Computed values

When Zn2SnTe2Se2 (space group P2) is calculated with HSE, the calculated VBM–CBM gap is 0.64 eV.
We ran GW (G₀W₀@HSE06) on MgSc2GeO6 (space group R3) (fixed MgSc2SnO6 cell) and found that its calculated VBM–CBM gap is 6.49 eV.
We ran DD-r²SCANH+SOC on Zn5S2SeTe2 (space group Cm) (-2% biaxial strain in the (001) plane) and found that its calculated VBM–CBM gap is 2.23 eV.
We ran LDA+SOC on FeIr3 (space group P4/mmm) and found that its calculated VBM–CBM gap is 0.00 eV.
We ran HSE on AgSe (space group C2/m) and found that its calculated VBM–CBM gap is 0.00 eV.
When ZrSiC2 (space group P3m1) (pressurized to 2.5 GPa) is calculated with DFT-LDA, the calculated VBM–CBM gap is 0.88 eV.
When InGa2AlP3Sb (space group Cm) is calculated with AM05, the calculated VBM–CBM gap is 0.43 eV.
We ran HSE on AlGeO3 (space group P-31m) and found that its calculated VBM–CBM gap is 5.06 eV.